Simulation summary

PBEsol gives cubic copper monoselenide (F-43m) an electronic density of states near the Fermi level (within about 0.2 eV) of 0.777 states/eV per atom, an average band velocity magnitude at EF of 5.467 10⁵ m/s, a GH of 10.02 GPa, an E_Hill of 28.87 GPa, a stiffness matrix element C11 of 86.90 GPa and a stiffness matrix element C12 of 77.14 GPa.